{"compound": "Mn2Ir", "space_group": "Cmcm", "method": "r2SCAN, with independent particles", "optical constant k of the film at 365 nm": 3.56, "n_film(365 nm)": 2.85}
{"compound": "Ca3Cu2Al7", "space_group": "R-3m", "method": "r2SCAN, with independent particles", "optical constant k of the film at 365 nm": 3.16, "n_film(365 nm)": 1.88}